In the lab, YNiO3 (phase not stated) shows an ordered moment of 0.7 μB (for Ni, Ni4+ site, contracted octahedra, neutron diffraction). When orthorhombic yttrium nickelate perovskite is calculated with LDA, the average DOS within approximately ±0.4 eV of the Fermi level is 0.348 states/eV per atom, the degree of spin polarisation around EF is -6.06 % and the highest spin magnetic moment among all atomic sites is 0.497 Bohr magnetons. We ran r2SCAN on Au substituting for Rh in Cr2Rh in Fd-3m (1 in 8) and found that its average DOS within approximately ±0.4 eV of the Fermi level is 0.847 states/eV per atom. We ran PBEsol on the Ga_Ge defect in Al₄Y₃Ge₂ in P31m (site fraction 1/6) and found that its average DOS within approximately ±0.4 eV of the Fermi level is 0.432 states/eV per atom. When the neutral V_Te defect (next to 4 Ag and 2 Bi) in BiAg₃Te₄ in C2/m (simulation box of 24 atoms) is calculated with HSE06, the average DOS within approximately ±0.4 eV of the Fermi level is 0.304 states/eV per atom. When Pd₂Pt₉Ti in P4/mmm is calculated with r2SCAN+SOC, the average DOS within approximately ±0.4 eV of the Fermi level is 1.035 states/eV per atom. When Y5Cd in P4/mmm is calculated with r2SCAN, the average DOS within approximately ±0.4 eV of the Fermi level is 1.430 states/eV per atom, the Hill-averaged shear modulus GH is 20.86 GPa, the polycrystalline Young's modulus (Hill) is 53.51 GPa, the elastic tensor component C11 is 68.73 GPa, the elastic tensor component C12 is 18.75 GPa and the elastic tensor component C13 is 35.13 GPa. When Sc₆O in P-31m is calculated with HISS, the average DOS within approximately ±0.4 eV of the Fermi level is 1.063 states/eV per atom. We ran SCAN+rVV10 on the C_O defect (site 3 of 3) in Nb₄Ba₃KO₁₂ in P4/mmm (site fraction 1/24) and found that its average DOS within approximately ±0.4 eV of the Fermi level is 0.190 states/eV per atom.